G0W0@ωB97X-D3(BJ)//ωB97X-D3(BJ) predicts that gaseous WH2Cl3 (name: trichlorodihydridotungsten) (remark: not checked against measurements; a structure keeps a stray imaginary mode) has a binding energy of occupied level 7, counted from the highest, with levels of like energy grouped of 13.6 eV, a binding energy of occupied level 8, counted from the highest, with levels of like energy grouped of 14.0 eV, a binding energy of occupied level 9, counted from the highest, with levels of like energy grouped of 14.3 eV, a binding energy of occupied level 10, counted from the highest, with levels of like energy grouped of 14.9 eV, a binding energy of occupied level 11, counted from the highest, with levels of like energy grouped of 25.1 eV and a binding energy of occupied level 12, counted from the highest, with levels of like energy grouped of 25.6 eV. G0W0@ωB97X-D3(BJ)//ωB97X-D3(BJ) predicts that gaseous Ru(acac)(CO)2 (name: (acetylacetonato)dicarbonylruthenium) (remark: not checked against measurements) has a binding energy of occupied level 7, counted from the highest, with levels of like energy grouped of 10.2 eV, a binding energy of occupied level 8, counted from the highest, with levels of like energy grouped of 11.4 eV, a binding energy of occupied level 9, counted from the highest, with levels of like energy grouped of 12.7 eV, a binding energy of occupied level 10, counted from the highest, with levels of like energy grouped of 13.3 eV, a binding energy of occupied level 11, counted from the highest, with levels of like energy grouped of 13.8 eV and a binding energy of occupied level 12, counted from the highest, with levels of like energy grouped of 13.8 eV. G0W0@ωB97X-D3(BJ)//ωB97X-D3(BJ) predicts that gaseous GeCl(NH2) (name: amidochlorogermanium) has a binding energy of occupied level 7, counted from the highest, with levels of like energy grouped of 17.5 eV. G0W0@ωB97X-D3(BJ)//ωB97X-D3(BJ) gives gaseous IrOBr4 (name: tetrabromooxoiridium) (remark: not checked against measurements) a binding energy of occupied level 7, counted from the highest, with levels of like energy grouped of 10.9 eV, a binding energy of occupied level 8, counted from the highest, with levels of like energy grouped of 11.7 eV, a binding energy of occupied level 9, counted from the highest, with levels of like energy grouped of 12.5 eV, a binding energy of occupied level 10, counted from the highest, with levels of like energy grouped of 13.0 eV, a binding energy of occupied level 11, counted from the highest, with levels of like energy grouped of 13.1 eV and a binding energy of occupied level 12, counted from the highest, with levels of like energy grouped of 13.2 eV. G0W0@ωB97X-D3(BJ)//ωB97X-D3(BJ) gives gaseous IrCl3(OH) (name: trichloro(hydroxo)iridium) (remark: not checked against measurements) a binding energy of occupied level 7, counted from the highest, with levels of like energy grouped of 11.6 eV, a binding energy of occupied level 8, counted from the highest, with levels of like energy grouped of 11.9 eV, a binding energy of occupied level 9, counted from the highest, with levels of like energy grouped of 12.1 eV, a binding energy of occupied level 10, counted from the highest, with levels of like energy grouped of 12.3 eV, a binding energy of occupied level 11, counted from the highest, with levels of like energy grouped of 12.4 eV and a binding energy of occupied level 12, counted from the highest, with levels of like energy grouped of 12.9 eV. G0W0@ωB97X-D3(BJ)//ωB97X-D3(BJ) predicts that gaseous BPhCl2 (name: dichloro(phenyl)borane) has a binding energy of occupied level 7, counted from the highest, with levels of like energy grouped of 13.4 eV, a binding energy of occupied level 8, counted from the highest, with levels of like energy grouped of 14.2 eV, a binding energy of occupied level 9, counted from the highest, with levels of like energy grouped of 14.8 eV, a binding energy of occupied level 10, counted from the highest, with levels of like energy grouped of 15.7 eV, a binding energy of occupied level 11, counted from the highest, with levels of like energy grouped of 16.8 eV and a binding energy of occupied level 12, counted from the highest, with levels of like energy grouped of 17.9 eV. G0W0@ωB97X-D3(BJ)//ωB97X-D3(BJ) predicts that gaseous GeMe2(NH2) (name: amidodimethylgermanium) (remark: not checked against measurements) has a binding energy of occupied level 7, counted from the highest, with levels of like energy grouped of 12.3 eV, a binding energy of occupied level 8, counted from the highest, with levels of like energy grouped of 14.0 eV, a binding energy of occupied level 9, counted from the highest, with levels of like energy grouped of 14.4 eV, a binding energy of occupied level 10, counted from the highest, with levels of like energy grouped of 16.2 eV, a binding energy of occupied level 11, counted from the highest, with levels of like energy grouped of 16.2 eV and a binding energy of occupied level 12, counted from the highest, with levels of like energy grouped of 16.6 eV. G0W0@ωB97X-D3(BJ)//ωB97X-D3(BJ) gives gaseous Cu(acac)(CNMe) (name: (acetylacetonato)(methyl isocyanide)copper) (remark: not checked against measurements) a binding energy of occupied level 7, counted from the highest, with levels of like energy grouped of 10.2 eV, a binding energy of occupied level 8, counted from the highest, with levels of like energy grouped of 11.6 eV, a binding energy of occupied level 9, counted from the highest, with levels of like energy grouped of 12.3 eV, a binding energy of occupied level 10, counted from the highest, with levels of like energy grouped of 13.0 eV, a binding energy of occupied level 11, counted from the highest, with levels of like energy grouped of 13.3 eV and a binding energy of occupied level 12, counted from the highest, with levels of like energy grouped of 13.7 eV. G0W0@ωB97X-D3(BJ)//ωB97X-D3(BJ) predicts that gaseous Zr(NMe2)(OH) (name: (dimethylamido)(hydroxo)zirconium) (remark: not checked against measurements; a ground state's spin is unsure; spin-contaminated) has a binding energy of occupied level 7, counted from the highest, with levels of like energy grouped of 13.4 eV, a binding energy of occupied level 8, counted from the highest, with levels of like energy grouped of 14.1 eV, a binding energy of occupied level 9, counted from the highest, with levels of like energy grouped of 15.3 eV, a binding energy of occupied level 10, counted from the highest, with levels of like energy grouped of 15.7 eV, a binding energy of occupied level 11, counted from the highest, with levels of like energy grouped of 15.8 eV and a binding energy of occupied level 12, counted from the highest, with levels of like energy grouped of 16.5 eV. G0W0@ωB97X-D3(BJ)//ωB97X-D3(BJ) predicts that gaseous Ru(C6H6)2 (name: bis(benzene)ruthenium) (remark: not checked against measurements) has a binding energy of occupied level 7, counted from the highest, with levels of like energy grouped of 11.6 eV, a binding energy of occupied level 8, counted from the highest, with levels of like energy grouped of 12.2 eV, a binding energy of occupied level 9, counted from the highest, with levels of like energy grouped of 12.7 eV, a binding energy of occupied level 10, counted from the highest, with levels of like energy grouped of 13.2 eV, a binding energy of occupied level 11, counted from the highest, with levels of like energy grouped of 13.4 eV and a binding energy of occupied level 12, counted from the highest, with levels of like energy grouped of 13.5 eV. G0W0@ωB97X-D3(BJ)//ωB97X-D3(BJ) gives gaseous Mn(SiH3)(CO)5 (name: pentacarbonyl(silyl)manganese) (remark: not checked against measurements) a binding energy of occupied level 7, counted from the highest, with levels of like energy grouped of 15.2 eV, a binding energy of occupied level 8, counted from the highest, with levels of like energy grouped of 16.0 eV, a binding energy of occupied level 9, counted from the highest, with levels of like energy grouped of 16.1 eV, a binding energy of occupied level 10, counted from the highest, with levels of like energy grouped of 16.5 eV, a binding energy of occupied level 11, counted from the highest, with levels of like energy grouped of 17.1 eV and a binding energy of occupied level 12, counted from the highest, with levels of like energy grouped of 17.9 eV. G0W0@ωB97X-D3(BJ)//ωB97X-D3(BJ) gives gaseous Ni(OH)(dmap) (name: (1-dimethylamino-2-propoxo)(hydroxo)nickel) (remark: not checked against measurements) a binding energy of occupied level 7, counted from the highest, with levels of like energy grouped of 10.1 eV, a binding energy of occupied level 8, counted from the highest, with levels of like energy grouped of 10.2 eV, a binding energy of occupied level 9, counted from the highest, with levels of like energy grouped of 10.3 eV, a binding energy of occupied level 10, counted from the highest, with levels of like energy grouped of 10.3 eV, a binding energy of occupied level 11, counted from the highest, with levels of like energy grouped of 10.5 eV and a binding energy of occupied level 12, counted from the highest, with levels of like energy grouped of 11.2 eV. G0W0@ωB97X-D3(BJ)//ωB97X-D3(BJ) predicts that gaseous ScI (name: scandium monoiodide) (remark: not checked against measurements; a ground state's spin is unsure) has a binding energy of occupied level 7, counted from the highest, with levels of like energy grouped of 38.9 eV. G0W0@ωB97X-D3(BJ)//ωB97X-D3(BJ) predicts that gaseous ScCl3(C2H4) (name: trichloro(ethylene)scandium) (remark: not checked against measurements) has a binding energy of occupied level 7, counted from the highest, with levels of like energy grouped of 16.6 eV, a binding energy of occupied level 8, counted from the highest, with levels of like energy grouped of 18.1 eV, a binding energy of occupied level 9, counted from the highest, with levels of like energy grouped of 21.3 eV, a binding energy of occupied level 10, counted from the highest, with levels of like energy grouped of 24.0 eV and a binding energy of occupied level 11, counted from the highest, with levels of like energy grouped of 26.5 eV. G0W0@ωB97X-D3(BJ)//ωB97X-D3(BJ) gives gaseous P(NEtMe)2(OH) (name: bis(ethylmethylamino)(hydroxy)phosphine) a binding energy of occupied level 7, counted from the highest, with levels of like energy grouped of 13.2 eV, a binding energy of occupied level 8, counted from the highest, with levels of like energy grouped of 13.8 eV, a binding energy of occupied level 9, counted from the highest, with levels of like energy grouped of 14.2 eV, a binding energy of occupied level 10, counted from the highest, with levels of like energy grouped of 14.5 eV, a binding energy of occupied level 11, counted from the highest, with levels of like energy grouped of 14.9 eV and a binding energy of occupied level 12, counted from the highest, with levels of like energy grouped of 15.2 eV. G0W0@ωB97X-D3(BJ)//ωB97X-D3(BJ) gives gaseous CoCl2 (name: cobalt dichloride) (remark: not checked against measurements) a binding energy of occupied level 7, counted from the highest, with levels of like energy grouped of 12.8 eV, a binding energy of occupied level 8, counted from the highest, with levels of like energy grouped of 13.0 eV, a binding energy of occupied level 9, counted from the highest, with levels of like energy grouped of 14.8 eV, a binding energy of occupied level 10, counted from the highest, with levels of like energy grouped of 14.9 eV, a binding energy of occupied level 11, counted from the highest, with levels of like energy grouped of 15.8 eV and a binding energy of occupied level 12, counted from the highest, with levels of like energy grouped of 15.9 eV. G0W0@ωB97X-D3(BJ)//ωB97X-D3(BJ) predicts that gaseous Rh(allyl) (name: (allyl)rhodium) (remark: not checked against measurements) has a binding energy of occupied level 7, counted from the highest, with levels of like energy grouped of 12.9 eV, a binding energy of occupied level 8, counted from the highest, with levels of like energy grouped of 13.7 eV, a binding energy of occupied level 9, counted from the highest, with levels of like energy grouped of 14.4 eV, a binding energy of occupied level 10, counted from the highest, with levels of like energy grouped of 16.1 eV, a binding energy of occupied level 11, counted from the highest, with levels of like energy grouped of 18.4 eV and a binding energy of occupied level 12, counted from the highest, with levels of like energy grouped of 21.4 eV. G0W0@ωB97X-D3(BJ)//ωB97X-D3(BJ) gives gaseous CoH2 (name: cobalt dihydride) (remark: not checked against measurements) a binding energy of occupied level 7, counted from the highest, with levels of like energy grouped of 15.3 eV. G0W0@ωB97X-D3(BJ)//ωB97X-D3(BJ) gives gaseous HfOBr (name: bromooxohafnium) (remark: not checked against measurements) a binding energy of occupied level 7, counted from the highest, with levels of like energy grouped of 23.5 eV and a binding energy of occupied level 8, counted from the highest, with levels of like energy grouped of 26.5 eV. G0W0@ωB97X-D3(BJ)//ωB97X-D3(BJ) predicts that gaseous N2F2 (name: difluorodiazene) (remark: not checked against measurements) has a binding energy of occupied level 7, counted from the highest, with levels of like energy grouped of 21.2 eV, a binding energy of occupied level 8, counted from the highest, with levels of like energy grouped of 23.3 eV, a binding energy of occupied level 9, counted from the highest, with levels of like energy grouped of 33.2 eV, a binding energy of occupied level 10, counted from the highest, with levels of like energy grouped of 39.3 eV and a binding energy of occupied level 11, counted from the highest, with levels of like energy grouped of 40.9 eV. G0W0@ωB97X-D3(BJ)//ωB97X-D3(BJ) gives gaseous WCl5(SMe2) (name: pentachloro(dimethyl sulfide)tungsten) (remark: not checked against measurements) a binding energy of occupied level 7, counted from the highest, with levels of like energy grouped of 12.6 eV, a binding energy of occupied level 8, counted from the highest, with levels of like energy grouped of 12.9 eV, a binding energy of occupied level 9, counted from the highest, with levels of like energy grouped of 13.5 eV, a binding energy of occupied level 10, counted from the highest, with levels of like energy grouped of 13.6 eV, a binding energy of occupied level 11, counted from the highest, with levels of like energy grouped of 13.9 eV and a binding energy of occupied level 12, counted from the highest, with levels of like energy grouped of 13.9 eV. G0W0@ωB97X-D3(BJ)//ωB97X-D3(BJ) gives gaseous Cu(OiPr) (name: isopropoxocopper) (remark: not checked against measurements) a binding energy of occupied level 7, counted from the highest, with levels of like energy grouped of 12.3 eV, a binding energy of occupied level 8, counted from the highest, with levels of like energy grouped of 12.3 eV, a binding energy of occupied level 9, counted from the highest, with levels of like energy grouped of 13.0 eV, a binding energy of occupied level 10, counted from the highest, with levels of like energy grouped of 13.5 eV, a binding energy of occupied level 11, counted from the highest, with levels of like energy grouped of 14.3 eV and a binding energy of occupied level 12, counted from the highest, with levels of like energy grouped of 14.8 eV. G0W0@ωB97X-D3(BJ)//ωB97X-D3(BJ) predicts that gaseous SiCl(OSiH3) (name: chloro(siloxo)silicon) has a binding energy of occupied level 7, counted from the highest, with levels of like energy grouped of 14.6 eV, a binding energy of occupied level 8, counted from the highest, with levels of like energy grouped of 15.1 eV, a binding energy of occupied level 9, counted from the highest, with levels of like energy grouped of 16.8 eV and a binding energy of occupied level 10, counted from the highest, with levels of like energy grouped of 19.6 eV. G0W0@ωB97X-D3(BJ)//ωB97X-D3(BJ) predicts that gaseous TaBr2 (name: tantalum dibromide) (remark: not checked against measurements; a ground state's spin is unsure) has a binding energy of occupied level 7, counted from the highest, with levels of like energy grouped of 23.6 eV and a binding energy of occupied level 8, counted from the highest, with levels of like energy grouped of 24.2 eV. G0W0@ωB97X-D3(BJ)//ωB97X-D3(BJ) predicts that gaseous SiMeEt (name: ethyl(methyl)silicon) (remark: not checked against measurements) has a binding energy of occupied level 7, counted from the highest, with levels of like energy grouped of 20.4 eV, a binding energy of occupied level 8, counted from the highest, with levels of like energy grouped of 22.5 eV and a binding energy of occupied level 9, counted from the highest, with levels of like energy grouped of 24.2 eV. G0W0@ωB97X-D3(BJ)//ωB97X-D3(BJ) gives gaseous Zr(OEt)2 (name: diethoxozirconium) (remark: not checked against measurements; a ground state's spin is unsure; spin-contaminated) a binding energy of occupied level 7, counted from the highest, with levels of like energy grouped of 15.5 eV, a binding energy of occupied level 8, counted from the highest, with levels of like energy grouped of 16.1 eV, a binding energy of occupied level 9, counted from the highest, with levels of like energy grouped of 16.2 eV, a binding energy of occupied level 10, counted from the highest, with levels of like energy grouped of 20.2 eV, a binding energy of occupied level 11, counted from the highest, with levels of like energy grouped of 20.4 eV and a binding energy of occupied level 12, counted from the highest, with levels of like energy grouped of 23.9 eV. G0W0@ωB97X-D3(BJ)//ωB97X-D3(BJ) predicts that gaseous MoCl(CO)3 (name: tricarbonylchloromolybdenum) (remark: not checked against measurements) has a binding energy of occupied level 7, counted from the highest, with levels of like energy grouped of 12.7 eV, a binding energy of occupied level 8, counted from the highest, with levels of like energy grouped of 15.2 eV, a binding energy of occupied level 9, counted from the highest, with levels of like energy grouped of 15.6 eV, a binding energy of occupied level 10, counted from the highest, with levels of like energy grouped of 16.0 eV, a binding energy of occupied level 11, counted from the highest, with levels of like energy grouped of 16.3 eV and a binding energy of occupied level 12, counted from the highest, with levels of like energy grouped of 16.7 eV. G0W0@ωB97X-D3(BJ)//ωB97X-D3(BJ) predicts that gaseous WCp(CO)2(NO) (name: dicarbonyl(cyclopentadienyl)(nitrosyl)tungsten) (remark: not checked against measurements) has a binding energy of occupied level 7, counted from the highest, with levels of like energy grouped of 14.4 eV, a binding energy of occupied level 8, counted from the highest, with levels of like energy grouped of 14.5 eV, a binding energy of occupied level 9, counted from the highest, with levels of like energy grouped of 14.9 eV, a binding energy of occupied level 10, counted from the highest, with levels of like energy grouped of 15.2 eV, a binding energy of occupied level 11, counted from the highest, with levels of like energy grouped of 15.4 eV and a binding energy of occupied level 12, counted from the highest, with levels of like energy grouped of 16.2 eV. G0W0@ωB97X-D3(BJ)//ωB97X-D3(BJ) predicts that gaseous CoFCl2 (name: dichlorofluorocobalt) (remark: not checked against measurements) has a binding energy of occupied level 7, counted from the highest, with levels of like energy grouped of 12.9 eV, a binding energy of occupied level 8, counted from the highest, with levels of like energy grouped of 12.9 eV, a binding energy of occupied level 9, counted from the highest, with levels of like energy grouped of 13.0 eV, a binding energy of occupied level 10, counted from the highest, with levels of like energy grouped of 13.8 eV, a binding energy of occupied level 11, counted from the highest, with levels of like energy grouped of 14.2 eV and a binding energy of occupied level 12, counted from the highest, with levels of like energy grouped of 14.6 eV. G0W0@ωB97X-D3(BJ)//ωB97X-D3(BJ) predicts that gaseous BCl2(dmp) (name: dichloro(3-dimethylaminopropyl)borane) has a binding energy of occupied level 7, counted from the highest, with levels of like energy grouped of 12.8 eV, a binding energy of occupied level 8, counted from the highest, with levels of like energy grouped of 12.8 eV, a binding energy of occupied level 9, counted from the highest, with levels of like energy grouped of 13.4 eV, a binding energy of occupied level 10, counted from the highest, with levels of like energy grouped of 14.0 eV, a binding energy of occupied level 11, counted from the highest, with levels of like energy grouped of 14.3 eV and a binding energy of occupied level 12, counted from the highest, with levels of like energy grouped of 15.0 eV. G0W0@ωB97X-D3(BJ)//ωB97X-D3(BJ) gives gaseous OsO2F2 (name: difluorodioxoosmium) (remark: not checked against measurements) a binding energy of occupied level 7, counted from the highest, with levels of like energy grouped of 16.3 eV, a binding energy of occupied level 8, counted from the highest, with levels of like energy grouped of 17.1 eV, a binding energy of occupied level 9, counted from the highest, with levels of like energy grouped of 17.3 eV, a binding energy of occupied level 10, counted from the highest, with levels of like energy grouped of 17.7 eV, a binding energy of occupied level 11, counted from the highest, with levels of like energy grouped of 18.1 eV and a binding energy of occupied level 12, counted from the highest, with levels of like energy grouped of 30.8 eV. G0W0@ωB97X-D3(BJ)//ωB97X-D3(BJ) predicts that gaseous GeMe2I2 (name: diiododimethylgermane) has a binding energy of occupied level 7, counted from the highest, with levels of like energy grouped of 14.7 eV, a binding energy of occupied level 8, counted from the highest, with levels of like energy grouped of 15.1 eV and a binding energy of occupied level 9, counted from the highest, with levels of like energy grouped of 16.5 eV.